rhombohedral Ca4As2ClI in R3m, R3m site ordering, fraction of unlike pairs = 10%; DFT-PBEsol; DOS near EF (about ±0.4 eV): 0.523 states/eV per atom; relative energy vs. the R-3m ordering with 40% heteroatomic pairs: 252.4 meV/atom
monoclinic Rh2Ni4In7Sn in Pm, using the Rh2Pt4In7Sn cell parameters; DFT-HSE06; DOS near EF (about ±0.4 eV): 0.425 states/eV per atom
orthorhombic TaW3Se8 in Imm2; rev-vdW-DF2; DOS near EF (about ±0.4 eV): 0.308 states/eV per atom
tetragonal Pu2SOF2 in P-4m2, P-4m2 site ordering, fraction of unlike pairs = 67%; DFT-PBEsol (remark: doubtful); DOS near EF (about ±0.4 eV): 1.744 states/eV per atom; spin polarization ratio near the Fermi energy: 100 %